First-principles data

Formula & Symmetry & System & Theory & Remark & Electron band mass [mₑ] \\
\hline
ordered PbHf0.5Ti0.5O3 & R3m, rhombohedral & - & PBEsol+U & doubtful & 0.35 \\
BaMgF2I2 & Cm & - & PBE & - & 0.53 \\
antimony telluride & - & free-standing 2D crystal & PBE & - & 0.10 \\
C6Si5Sn & P3m1, trigonal & - & PBE & - & 0.42 \\